Calculated properties

Task: estimate the r²SCAN result for BaPdAuIn2 [P4/nmm].
Answer: density 8.70 g/cm³

Task: estimate the r2SCAN+U result for LaCrUO6 [P-31c].
Answer: quadrupole coupling size (Cr) 1.58 MHz, highest NQR line (Cr) 0.790 MHz, field gradient Vzz (O) 2.99 ×10²¹ V/m², field gradient's asymmetry (O) 0.75, quadrupole coupling size (O) 1.85 MHz and highest NQR line (O) 0.510 MHz

Q: What does r2SCAN+rVV10 give for Ag3SnTe4 [I-42m]?
A: The permittivity at 633 nm (ε1) is 3.4 and the permittivity at 633 nm (ε2) is 4.9.

Task: estimate the r²SCAN result for BaRh2Sn [Pmmn].
Answer: theoretical band gap with spin-orbit coupling 0.00 eV

Q: What does r2SCAN+rVV10 give for Cd(NO3)(OH)·H2O [No. 61]?
A: The energy above hull is 0.0 meV/atom, the cohesive energy is 3.66 eV/atom and the density is 3.46 g/cm³.

Q: What does r²SCAN give for LaMgSi [No. 139]?
A: The wavelength (dip in reflectance) is 720 nm and the reflectance (dip in reflectance) is 44 %.

Task: estimate the r²SCAN result for CuIrF6 [No. 15].
Answer: magnetisation 0.24 T

Task: estimate the r²SCAN result for CaNiCuP2 [No. 119].
Answer: bulk modulus 116 GPa

Task: estimate the r2SCAN+rVV10 result for Rb3CaPb2Br9 [No. 164].
Answer: hole mass (in the ab plane) 0.81 m_e and hole mass (along c) 0.50 m_e

Q: What does r²SCAN give for Y4IrIn [F-43m]?
A: The bulk modulus is 68 GPa.

Task: estimate the r2SCAN+U+rVV10 result for CoAsO4 [No. 12].
Answer: hole density of states mass 12 m_e, effective density of valence states at 300 K 1.1e+21 per cm³ and distance to the next valence band 0.31 eV

Q: What does r2SCAN+rVV10 give for CsRbNbCl6 [No. 163]?
A: The energy above hull is 104 meV/atom, the cohesive energy is 3.73 eV/atom and the density is 2.79 g/cm³.

Task: estimate the r²SCAN result for K2TiF6 [No. 225].
Answer: theoretical least direct gap 5.63 eV

Task: estimate the r²SCAN result for Tb(SO4)(OH) [P21/c].
Answer: electrons per atom (filled shells, Tb 5d) 1.1, band centre from the valence band top (filled shells, Tb 5d) -3.62 eV, electrons per atom (filled shells, H 1s) 0.3, band centre from the valence band top (filled shells, H 1s) -5.10 eV, electrons per atom (filled shells, S 3p) 1.2 and band centre from the valence band top (filled shells, S 3p) -6.20 eV

Q: What does r²SCAN give for Ta3Nb2In [No. 12]?
A: The permittivity at 633 nm (ε1) is -3.1 and the permittivity at 633 nm (ε2) is 23.

Q: What does r²SCAN give for Ti2NbSi [No. 63]?
A: The elastic constant (C11) is 226 GPa, the elastic constant (C12) is 94.6 GPa, the elastic constant (C13) is 128 GPa, the elastic constant (C22) is 295 GPa, the elastic constant (C23) is 91.0 GPa and the elastic constant (C33) is 266 GPa.